First-principles data

At the r2SCAN+rVV10 level, monoclinic P21/c HfO2 with 6.25% cation-site Al doping and 1.56% of O sites vacant for charge compensation (on a (001) polar-phase template at +3% epitaxial strain, in its own energetically favored orientation, one Hf30Al2O63 quasirandom configuration) (remark: not checked against measurements) shows a mean static permittivity (at fixed strain) of 17.4, a static permittivity normal to the film (at fixed strain, with its long axis in the film's plane and its twofold axis in the film's plane) of 19.1, a mean optical permittivity of 4.45, a lowest principal static permittivity (at fixed strain) of 15.0, a middle principal static permittivity (at fixed strain) of 17.8 and a highest principal static permittivity (at fixed strain) of 19.5.
At the GGA-PBEsol level, Sr,W-codoped polar orthorhombic ZrO2 (Pca2₁) with 3.12% Sr and 3.12% W on the cation sites (no applied stress, one SQS realization with cell contents Zr30SrWO64) shows a mean static permittivity (at fixed strain) of 27.7, a static permittivity along the long axis a (at fixed strain) of 23.5, a static permittivity along b (at fixed strain) of 30.4 and a static permittivity along the polar axis c (at fixed strain) of 29.2.
According to HSE, monoclinic (P21/c) HfO2 with Tm on 12.5% of the cation sites and compensating vacancies on 3.12% of the O sites (stress-free, one quasi-random Hf28Tm4O62 cell) has a mean static permittivity (at fixed strain) of 16.7, a lowest principal static permittivity (at fixed strain) of 14.6, a middle principal static permittivity (at fixed strain) of 16.9 and a highest principal static permittivity (at fixed strain) of 18.4.
At the GGA-PBEsol level, anatase TiO2 co-doped with 1 Mg on Ti and 2 F on O sites per 8 formula units (clamped single-domain crystal at 0 K, lowest-energy atomic arrangement found, optimized at zero stress, space group Cm, referred to ideal anatase axes a ≤ b) (remark: the same calculation in r2SCAN+rVV10 missed its lab check) shows a mean static permittivity of 43.4, a static permittivity along a of 61.9, a static permittivity along b of 46.5 and a static permittivity along c of 21.8.
At the DFT-LDA level, monoclinic P21/c HfO2 with 6.25% cation-site Y doping and 1.56% of O sites vacant for charge compensation (on a (001) polar-phase template at +2% epitaxial strain, in its own energetically favored orientation, one Hf30Y2O63 quasirandom configuration) (remark: not checked against measurements) shows a mean static permittivity (at fixed strain) of 17.2, a static permittivity normal to the film (at fixed strain, with its long axis in the film's plane and its twofold axis in the film's plane) of 19.5, a mean optical permittivity of 4.89, a lowest principal static permittivity (at fixed strain) of 14.5, a middle principal static permittivity (at fixed strain) of 17.4 and a highest principal static permittivity (at fixed strain) of 19.5.
At the r2SCAN+rVV10 level, polar orthorhombic (Pca21) ZrO2 with S on 3.12% of the anion sites (stress-free, Zr32O62S2 cell) shows a mean static permittivity (at fixed strain) of 26.1, a static permittivity along the long axis a (at fixed strain) of 22.8, a static permittivity along b (at fixed strain) of 27.4 and a static permittivity along the polar axis c (at fixed strain) of 28.1.
At the GGA-PBEsol level, polar orthorhombic (Pca21) HfO2 with uncompensated vacancies on 1.56% of the O sites ((001) film at +2% biaxial strain, Hf32O63 cell) (remark: not checked against measurements) shows a mean static permittivity (at fixed strain) of 24.7, a static permittivity normal to the film (at fixed strain) of 24.2, a mean optical permittivity of 5.33, a static permittivity along the long axis a (at fixed strain) of 21.6, a static permittivity along b (at fixed strain) of 28.4 and a static permittivity along the polar axis c (at fixed strain) of 24.2.
According to r2SCAN+rVV10, monoclinic P21/c HfO2 with 6.25% cation-site Bi doping and 1.56% of O sites vacant for charge compensation (no applied stress, one SQS realization with cell contents Hf30Bi2O63) has a mean static permittivity (at fixed strain) of 18.2, a lowest principal static permittivity (at fixed strain) of 15.1, a middle principal static permittivity (at fixed strain) of 19.1 and a highest principal static permittivity (at fixed strain) of 20.2.
At the r²SCAN level, Ce-doped m-ZrO2 (P21/c), 12.5 cat% Ce (on a (001) polar-phase template at 0% epitaxial strain, in its own energetically favored orientation, one Zr28Ce4O64 quasirandom configuration) (remark: not checked against measurements) shows a mean static permittivity (at fixed strain) of 21.9, a static permittivity normal to the film (at fixed strain, with its long axis along the film's normal and its twofold axis in the film's plane) of 18.7, a mean optical permittivity of 5.10, a lowest principal static permittivity (at fixed strain) of 18.4, a middle principal static permittivity (at fixed strain) of 23.4 and a highest principal static permittivity (at fixed strain) of 24.0.
At the r²SCAN level, Y,V-codoped polar orthorhombic ZrO2 (Pca2₁) with 3.12% Y and 3.12% V on the cation sites (no applied stress, one SQS realization with cell contents Zr30YVO64) shows a mean static permittivity (at fixed strain) of 28.2, a static permittivity along the long axis a (at fixed strain) of 22.9, a static permittivity along b (at fixed strain) of 30.9 and a static permittivity along the polar axis c (at fixed strain) of 30.7.
At the r²SCAN level, tetragonal (P42/nmc) Hf0.5Zr0.5O2 with S on 6.25% of the anion sites (no applied stress, one SQS realization with cell contents Hf16Zr16O60S4) (remark: the same calculation in r2SCAN+rVV10 missed its lab check; the tetragonal cell is distorted, and is tetragonal only on average) shows a mean static permittivity (at fixed strain) of 40.0, a lowest principal static permittivity (at fixed strain) of 20.9, a middle principal static permittivity (at fixed strain) of 38.2 and a highest principal static permittivity (at fixed strain) of 60.9.
According to r2SCAN+rVV10, monoclinic P21/c ZrO2 with 18.8% cation-site Sc doping and 4.69% of O sites vacant for charge compensation (no applied stress, one SQS realization with cell contents Zr26Sc6O61) has a mean static permittivity (at fixed strain) of 18.4, a lowest principal static permittivity (at fixed strain) of 15.9, a middle principal static permittivity (at fixed strain) of 18.9 and a highest principal static permittivity (at fixed strain) of 20.4.